compound; space group; case; method; remark; result
PdNiGe; Pmn21; (100) surface, 7.8 Å film; GGA-PBEsol; -; electronic density of states near the Fermi level (within about 0.2 eV) 0.618 states/eV per atom
TiGa₃ (111) surface; Pm3̄m; 11.4 Å film; WC; -; electronic density of states near the Fermi level (within about 0.2 eV) 0.331 states/eV per atom
Fe3Co2Al; P4/mmm; -; GGA-PBE; -; "electronic density of states near the Fermi level (within about 0.2 eV) 0.767 states/eV per atom; DOS spin polarization near E_F -54.30 %; maximum spin magnetic moment on a single atom 2.734 μB"
ordered NiGe₀.₅Si₀.₅ (100) surface; Pmn2₁; 10.1 Å film; GGA-PBE; -; electronic density of states near the Fermi level (within about 0.2 eV) 0.378 states/eV per atom
TiGeSi (010) surface; Fdd2; 6.5 Å film; vdW-DF-cx; -; electronic density of states near the Fermi level (within about 0.2 eV) 0.995 states/eV per atom
Ti₂NbN₃ (001) surface; I4/mmm; 6.5 Å film; revPBE; -; electronic density of states near the Fermi level (within about 0.2 eV) 0.347 states/eV per atom
Zr₂Zn (100) surface; I4/mmm; 6.6 Å film; GGA-PBE; -; electronic density of states near the Fermi level (within about 0.2 eV) 1.487 states/eV per atom
NbC; F-43m; (110) surface, 6.8 Å film; GGA-PBEsol; -; electronic density of states near the Fermi level (within about 0.2 eV) 0.326 states/eV per atom
NiW (110) surface; P4/mmm; 7.5 Å film; GGA-PBEsol; -; electronic density of states near the Fermi level (within about 0.2 eV) 0.922 states/eV per atom
FeSb₂ (iron diantimonide); Pnnm; (001)-oriented surface, 8.3 Å film; GGA-PBE; -; "electronic density of states near the Fermi level (within about 0.2 eV) 0.917 states/eV per atom; DOS spin polarization near E_F -36.36 %; maximum spin magnetic moment on a single atom 2.291 μB"
MgAl; Fd-3m; -; AM05; doubtful; electronic density of states near the Fermi level (within about 0.2 eV) 0.501 states/eV per atom
PdSi; P213; (001) surface, 4.8 Å film; GGA-PBEsol; -; electronic density of states near the Fermi level (within about 0.2 eV) 0.289 states/eV per atom